Calculated properties

[r2SCAN+SOC] TiTa2W8 (C2/m), (100) surface, 15.6 Å film: surface formation energy = 3.64 J/m^2
[HSE06] RhSn4 (P4/nbm), (1 0 0) surface plane, 12.6 Å thick (remark: doubtful: it includes the strain energy of another functional's geometry): surface formation energy = 0.97 J/m^2
[r²SCAN] Bi2Pd (Fm-3m), (110) surface, 9.5 Å film: surface formation energy = 0.56 J/m^2
[PET-OMat-S (machine-learned potential)] ZrNbCGe (P-3m1), (11-20) surface plane, 8.1 Å thick: surface formation energy = 2.04 J/m^2
[HSE06] ordered In0.8Al0.2P (I-4m2), (1 0 0) surface plane, 4.1 Å thick: surface formation energy = 0.58 J/m^2
[r²SCAN] RbC (Pnma), (0 1 0) surface plane, 11.7 Å thick (remark: doubtful: it includes the strain energy of another functional's geometry): surface formation energy = 0.29 J/m^2
[vdW-DF2] Na4GaI5 (C2/m), (1 0 0) surface plane, 13.1 Å thick (remark: doubtful: it includes the strain energy of another functional's geometry): surface formation energy = 0.38 J/m^2
[HSEsol] CaPdCd (Pnma), (1 0 0) surface plane, 10.8 Å thick (remark: doubtful: it includes the strain energy of another functional's geometry): surface formation energy = 1.15 J/m^2
[HISS] VTa2NbC4 (R3m), (11-20) surface plane, 7.7 Å thick (remark: doubtful: it includes the strain energy of another functional's geometry): surface formation energy = 3.50 J/m^2
[HSEsol+SOC] Zn2InSb2 (P-3m1), (11-20) surface plane, 4.3 Å thick (remark: doubtful: it includes the strain energy of another functional's geometry): surface formation energy = 0.43 J/m^2
[vdW-DF3-opt1] BaNiCu2 (R-3m), (11-20) surface plane, 8.3 Å thick (remark: doubtful: it includes the strain energy of another functional's geometry): surface formation energy = 1.08 J/m^2
[SevenNet-0 (machine-learned potential)] Pd2Sn4Sb (R-3m), (10-11) surface plane, 7.7 Å thick: surface formation energy = 0.31 J/m^2